First-principles data

Q: What does r2SCAN+rVV10 with independent particles and HSE06's gap, at 589 nm give for tetragonal BiOI [P4/nmm] (gap: HSE06, wavelength: 589, thickness: 500)?
A: The refractive index at 589 nm (for photon energies below the direct gap) is 2.85 and the birefringence at 589 nm (if below the direct band gap) is 0.292.

Task: estimate the r2SCAN+rVV10 with independent particles and G0W0's gap, at 589 nm result for orthorhombic Rb5NaSe3 [Amm2] (gap: G0W0, wavelength: 589, thickness: 500).
Answer: refractive index at 589 nm (for photon energies below the direct gap) 1.90 and birefringence at 589 nm (if below the direct band gap) 0.019

Task: estimate the r2SCAN with independent particles and HSE06's gap, at 589 nm result for B4 MgS (gap: HSE06, wavelength: 589, thickness: 500).
Answer: refractive index at 589 nm (for photon energies below the direct gap) 2.02 and birefringence at 589 nm (if below the direct band gap) 0.017

Q: What does r2SCAN+rVV10 with independent particles and r2SCAN+rVV10's gap, at 589 nm give for PbCO3 [R3m] (gap: own, wavelength: 589, thickness: 500)?
A: The refractive index at 589 nm (for photon energies below the direct gap) is 2.15 and the birefringence at 589 nm (if below the direct band gap) is 0.297.

Task: estimate the r2SCAN+rVV10 with independent particles and HSE06's gap, at 589 nm result for rhombohedral Ba7O2H7Cl3 [R3m] (gap: HSE06, wavelength: 589, thickness: 500).
Answer: refractive index at 589 nm (for photon energies below the direct gap) 1.96 and birefringence at 589 nm (if below the direct band gap) 0.041

Task: estimate the r2SCAN with independent particles and HSE06's gap, at 589 nm result for cubic Li2WO4 [Fd-3m] (gap: HSE06, wavelength: 589, thickness: 500).
Answer: refractive index at 589 nm (for photon energies below the direct gap) 1.96 and birefringence at 589 nm (if below the direct band gap) 0.000

Q: What does r2SCAN with independent particles and G0W0's gap, at 589 nm give for monoclinic BaSi5PN9 [Cm] (gap: G0W0, wavelength: 589, thickness: 500)?
A: The refractive index at 589 nm (for photon energies below the direct gap) is 1.98 and the birefringence at 589 nm (if below the direct band gap) is 0.041.

Q: What does r2SCAN+rVV10 with independent particles and HSE06's gap, at 589 nm give for tetragonal Cs3Cd2F7 [I4/mmm] (gap: HSE06, wavelength: 589, thickness: 500)?
A: The refractive index at 589 nm (for photon energies below the direct gap) is 1.57 and the birefringence at 589 nm (if below the direct band gap) is 0.003.

Task: estimate the r2SCAN+rVV10 with independent particles and HSE06's gap, at 589 nm result for LuWN3 [R3c] (gap: HSE06, wavelength: 589, thickness: 500).
Answer: refractive index at 589 nm (for photon energies below the direct gap) 3.59 and birefringence at 589 nm (if below the direct band gap) 0.570

Q: What does r2SCAN with independent particles and G0W0's gap, at 589 nm give for LuAP (LuAlO3) (gap: G0W0, wavelength: 589, thickness: 500)?
A: The refractive index at 589 nm (for photon energies below the direct gap) is 1.89 and the birefringence at 589 nm (if below the direct band gap) is 0.029.

Q: What does r2SCAN+U with independent particles and HSE06's gap, at 589 nm give for monoclinic FeO [C2/c] (gap: HSE06, wavelength: 589, thickness: 500)?
A: The refractive index at 589 nm (for photon energies below the direct gap) is 2.26 and the birefringence at 589 nm (if below the direct band gap) is 0.071.

Q: What does r2SCAN with independent particles and HSE06's gap, at 589 nm give for monoclinic LuYO3 [Cm] (gap: HSE06, wavelength: 589, thickness: 500)?
A: The refractive index at 589 nm (for photon energies below the direct gap) is 1.99 and the birefringence at 589 nm (if below the direct band gap) is 0.046.